compound & case & functional & shortest distance from the central tungsten atom to a ligand bromine atom [angstrom] & maximum W–Br distance (central atom to ligand) [angstrom] & θ$_{min}$(Br–W–Br) [deg] & maximum bond angle θ(Br-W-Br) [deg] \\
\hline
gaseous WBr3⁻ & quintet, anion of: tungsten tribromide & ωB97X-D3(BJ) & 2.496 & 2.507 & 94 & 133 \\